DFT results

crystal; case; method; remark; result
perovskite-phase PbTiO3; (111) film at -2% biaxial strain, space group Cm; DFT-LDA; "not checked against measurements; functionals give different space groups; one mode may be slightly unstable"; "ΔE_strain relative to the unstrained structure 35.5 meV per formula unit; avg. in-plane stress (tensile +, compressive −) -4.8 GPa"
perovskite cell of 8 SrTiO3 units with 4 of its strontium atoms replaced by calcium; one quasi-random cell, (111) film clamped to the lattice of SrRuO3, space group P1; DFT-LDA; "not checked against measurements; the perovskite cell's tilts and polarity may come from its cation order"; ΔE_strain relative to the unstrained structure 17.4 meV per formula unit
perovskite-phase GdScO3; (110) film at -2% biaxial strain, space group Pnma; DFT (PBEsol); not checked against measurements; "ΔE_strain relative to the unstrained structure 15.5 meV per formula unit; avg. in-plane stress (tensile +, compressive −) -2.0 GPa"